{"compound": "wurtzite GaN containing 8.33 at.% gadolinium relative to total cations", "system": "(0001) film at -2% biaxial strain, one quasi-random Ga44Gd4N48 cell", "method": "r2SCAN", "remark": "not checked against measurements", "static dielectric tensor component ε11 = ε22 at constant strain (3 ∥ c)": 9.82, "low-frequency dielectric constant for E ∥ c, clamped cell": 11.31}
{"compound": "Ca and Zr co-doped wurtzite AlN (12.5% and 12.5% of cation sites, respectively)", "system": "stress-free, one quasi-random Al36Ca6Zr6N48 cell", "method": "PBEsol", "static dielectric tensor component ε11 = ε22 at constant strain (3 ∥ c)": 10.26, "low-frequency dielectric constant for E ∥ c, clamped cell": 13.19}
{"compound": "Ca and Zr co-doped wurtzite AlN (16.7% and 16.7% of cation sites, respectively)", "system": "(0001) film at 0% biaxial strain, one quasi-random Al32Ca8Zr8N48 cell", "method": "PBEsol", "remark": "not checked against measurements", "static dielectric tensor component ε11 = ε22 at constant strain (3 ∥ c)": 10.85, "low-frequency dielectric constant for E ∥ c, clamped cell": 14.15}
{"compound": "Li and Ga co-doped wurtzite ZnO (8.33% and 8.33% of cation sites, respectively)", "system": "stress-free, one quasi-random Zn40Li4Ga4O48 cell", "method": "HSE06", "remark": "not checked against measurements", "static dielectric tensor component ε11 = ε22 at constant strain (3 ∥ c)": 8.33, "low-frequency dielectric constant for E ∥ c, clamped cell": 9.57}
{"compound": "wurtzite AlN containing 8.33 at.% ytterbium relative to total cations", "system": "stress-free, one quasi-random Al44Yb4N48 cell", "method": "HSE06", "static dielectric tensor component ε11 = ε22 at constant strain (3 ∥ c)": 8.17, "low-frequency dielectric constant for E ∥ c, clamped cell": 10.01}
{"compound": "wurtzite GaN with Ca on 8.33% of the cation sites and Si on 8.33% of the cation sites", "system": "(0001) film at +2% biaxial strain, one quasi-random Ga40Ca4Si4N48 cell", "method": "PBEsol", "remark": "not checked against measurements", "static dielectric tensor component ε11 = ε22 at constant strain (3 ∥ c)": 11.54, "low-frequency dielectric constant for E ∥ c, clamped cell": 11.97}
{"compound": "wurtzite Ga0.75Sc0.25N containing 16.7 at.% lanthanum relative to total cations", "system": "stress-free, one quasi-random Ga28Sc12La8N48 cell", "method": "r2SCAN", "remark": "not checked against measurements", "static dielectric tensor component ε11 = ε22 at constant strain (3 ∥ c)": 13.91, "low-frequency dielectric constant for E ∥ c, clamped cell": 17.13}
{"compound": "wurtzite Zn0.67Mg0.33O with Zr on 4.17% of the cation sites and compensating vacancies on 4.17% of the cation sites", "system": "stress-free, one quasi-random Zn28Mg16Zr2O48 cell", "method": "r2SCAN+rVV10", "remark": "not checked against measurements", "static dielectric tensor component ε11 = ε22 at constant strain (3 ∥ c)": 7.29, "low-frequency dielectric constant for E ∥ c, clamped cell": 11.37}
{"compound": "Zn and Hf co-doped wurtzite AlN (8.33% and 8.33% of cation sites, respectively)", "system": "stress-free, one quasi-random Al40Zn4Hf4N48 cell", "method": "r2SCAN+rVV10", "static dielectric tensor component ε11 = ε22 at constant strain (3 ∥ c)": 8.55, "low-frequency dielectric constant for E ∥ c, clamped cell": 11.33}
{"compound": "In and Y co-doped wurtzite AlN (8.33% and 8.33% of cation sites, respectively)", "system": "stress-free, one quasi-random Al40In4Y4N48 cell", "method": "LDA", "static dielectric tensor component ε11 = ε22 at constant strain (3 ∥ c)": 9.11, "low-frequency dielectric constant for E ∥ c, clamped cell": 10.84}
{"compound": "wurtzite AlN with Ca on 4.17% of the cation sites and O on 4.17% of the anion sites", "system": "stress-free, one quasi-random Al46Ca2N46O2 cell", "method": "r2SCAN", "static dielectric tensor component ε11 = ε22 at constant strain (3 ∥ c)": 7.90, "low-frequency dielectric constant for E ∥ c, clamped cell": 9.54}
{"compound": "wurtzite AlN containing 33.3 at.% gadolinium relative to total cations", "system": "(0001) film at +2% biaxial strain, one quasi-random Al32Gd16N48 cell", "method": "PBEsol", "remark": "not checked against measurements", "static dielectric tensor component ε11 = ε22 at constant strain (3 ∥ c)": 11.70, "low-frequency dielectric constant for E ∥ c, clamped cell": 15.72}
{"compound": "wurtzite ZnO with Li on 8.33% of the cation sites and Sc on 8.33% of the cation sites", "system": "stress-free, one quasi-random Zn40Li4Sc4O48 cell", "method": "r2SCAN+rVV10", "remark": "not checked against measurements", "static dielectric tensor component ε11 = ε22 at constant strain (3 ∥ c)": 8.65, "low-frequency dielectric constant for E ∥ c, clamped cell": 11.11}
{"compound": "wurtzite GaN containing 8.33 at.% yttrium relative to total cations", "system": "(0001) film at -2% biaxial strain, one quasi-random Ga44Y4N48 cell", "method": "LDA", "remark": "not checked against measurements", "static dielectric tensor component ε11 = ε22 at constant strain (3 ∥ c)": 9.90, "low-frequency dielectric constant for E ∥ c, clamped cell": 11.29}
{"compound": "Ca-substituted wurtzite GaN, 6.25% on cation sites, with 2.08% of N sites vacant to compensate", "system": "stress-free, one quasi-random Ga45Ca3N47 cell", "method": "HSE06", "remark": "not checked against measurements", "static dielectric tensor component ε11 = ε22 at constant strain (3 ∥ c)": 9.66, "low-frequency dielectric constant for E ∥ c, clamped cell": 10.86}
{"compound": "wurtzite Al0.75Sc0.25N containing 8.33 at.% gallium relative to total cations", "system": "(0001) film at -3% biaxial strain, one quasi-random Al32Sc12Ga4N48 cell", "method": "r2SCAN", "remark": "not checked against measurements", "static dielectric tensor component ε11 = ε22 at constant strain (3 ∥ c)": 8.93, "low-frequency dielectric constant for E ∥ c, clamped cell": 10.69}
{"compound": "Ca and Zr co-doped wurtzite GaN (16.7% and 16.7% of cation sites, respectively)", "system": "stress-free, one quasi-random Ga32Ca8Zr8N48 cell", "method": "r2SCAN", "remark": "not checked against measurements", "static dielectric tensor component ε11 = ε22 at constant strain (3 ∥ c)": 11.64, "low-frequency dielectric constant for E ∥ c, clamped cell": 14.63}
{"compound": "wurtzite AlN containing 8.33 at.% boron relative to total cations", "system": "(0001) film at -1% biaxial strain, one quasi-random Al44B4N48 cell", "method": "r2SCAN", "remark": "not checked against measurements", "static dielectric tensor component ε11 = ε22 at constant strain (3 ∥ c)": 7.97, "low-frequency dielectric constant for E ∥ c, clamped cell": 9.54}
{"compound": "Zn and Sn co-doped wurtzite AlN (8.33% and 8.33% of cation sites, respectively)", "system": "stress-free, one quasi-random Al40Zn4Sn4N48 cell", "method": "LDA", "static dielectric tensor component ε11 = ε22 at constant strain (3 ∥ c)": 8.78, "low-frequency dielectric constant for E ∥ c, clamped cell": 10.67}
{"compound": "Ca and Ge co-doped wurtzite AlN (25% and 25% of cation sites, respectively)", "system": "stress-free, one quasi-random Al24Ca12Ge12N48 cell", "method": "LDA", "static dielectric tensor component ε11 = ε22 at constant strain (3 ∥ c)": 10.56, "low-frequency dielectric constant for E ∥ c, clamped cell": 11.82}
{"compound": "w-ZnO with 2.08% Hf and 2.08% compensating vacancies on the cation sublattice", "system": "stress-free, one quasi-random Zn46HfO48 cell", "method": "r2SCAN+rVV10", "remark": "not checked against measurements", "static dielectric tensor component ε11 = ε22 at constant strain (3 ∥ c)": 8.85, "low-frequency dielectric constant for E ∥ c, clamped cell": 10.40}
{"compound": "Zn and Si co-doped wurtzite AlN (16.7% and 16.7% of cation sites, respectively)", "system": "(0001) film at 0% biaxial strain, one quasi-random Al32Zn8Si8N48 cell", "method": "LDA", "remark": "not checked against measurements", "static dielectric tensor component ε11 = ε22 at constant strain (3 ∥ c)": 8.83, "low-frequency dielectric constant for E ∥ c, clamped cell": 10.05}
{"compound": "Zn and Ti co-doped wurtzite GaN (16.7% and 16.7% of cation sites, respectively)", "system": "(0001) film at +2% biaxial strain, one quasi-random Ga32Zn8Ti8N48 cell", "method": "r2SCAN+rVV10", "remark": "not checked against measurements", "static dielectric tensor component ε11 = ε22 at constant strain (3 ∥ c)": 12.00, "low-frequency dielectric constant for E ∥ c, clamped cell": 13.95}
{"compound": "w-AlN with 6.25% Si and 2.08% compensating vacancies on the cation sublattice", "system": "(0001) film at +2% biaxial strain, one quasi-random Al44Si3N48 cell", "method": "PBEsol", "remark": "not checked against measurements", "static dielectric tensor component ε11 = ε22 at constant strain (3 ∥ c)": 8.81, "low-frequency dielectric constant for E ∥ c, clamped cell": 10.51}
{"compound": "wurtzite AlN with B on 16.7% of the cation sites", "system": "(0001) film at -2% biaxial strain, one quasi-random Al40B8N48 cell", "method": "r2SCAN+rVV10", "remark": "not checked against measurements", "static dielectric tensor component ε11 = ε22 at constant strain (3 ∥ c)": 8.11, "low-frequency dielectric constant for E ∥ c, clamped cell": 12.05}
{"compound": "wurtzite Al0.75Sc0.25N with Lu on 2.08% of the cation sites", "system": "stress-free, one quasi-random Al35Sc12LuN48 cell", "method": "HSE06", "static dielectric tensor component ε11 = ε22 at constant strain (3 ∥ c)": 8.99, "low-frequency dielectric constant for E ∥ c, clamped cell": 12.00}
{"compound": "wurtzite AlN with Ca on 4.17% of the cation sites and Zr on 4.17% of the cation sites", "system": "stress-free, one quasi-random Al44Ca2Zr2N48 cell", "method": "r2SCAN", "static dielectric tensor component ε11 = ε22 at constant strain (3 ∥ c)": 8.35, "low-frequency dielectric constant for E ∥ c, clamped cell": 10.32}
{"compound": "wurtzite Al0.75Sc0.25N with Si on 2.08% of the cation sites and C on 2.08% of the anion sites", "system": "stress-free, one quasi-random Al35Sc12SiCN47 cell", "method": "PBEsol", "static dielectric tensor component ε11 = ε22 at constant strain (3 ∥ c)": 9.70, "low-frequency dielectric constant for E ∥ c, clamped cell": 13.09}
{"compound": "wurtzite AlN with Zn on 8.33% of the cation sites and O on 8.33% of the anion sites", "system": "stress-free, one quasi-random Al44Zn4N44O4 cell", "method": "LDA", "static dielectric tensor component ε11 = ε22 at constant strain (3 ∥ c)": 8.22, "low-frequency dielectric constant for E ∥ c, clamped cell": 9.65}
{"compound": "wurtzite GaN with Yb on 4.17% of the cation sites", "system": "stress-free, one quasi-random Ga46Yb2N48 cell", "method": "LDA", "remark": "not checked against measurements", "static dielectric tensor component ε11 = ε22 at constant strain (3 ∥ c)": 9.89, "low-frequency dielectric constant for E ∥ c, clamped cell": 10.97}
{"compound": "wurtzite AlN containing 41.7 at.% indium relative to total cations", "system": "stress-free, one quasi-random Al28In20N48 cell", "method": "r2SCAN", "static dielectric tensor component ε11 = ε22 at constant strain (3 ∥ c)": 9.49, "low-frequency dielectric constant for E ∥ c, clamped cell": 10.83}
{"compound": "wurtzite Al0.67Sc0.33N containing 8.33 at.% boron relative to total cations", "system": "(0001) film at 0% biaxial strain, one quasi-random Al28Sc16B4N48 cell", "method": "LDA", "remark": "not checked against measurements", "static dielectric tensor component ε11 = ε22 at constant strain (3 ∥ c)": 10.55, "low-frequency dielectric constant for E ∥ c, clamped cell": 18.35}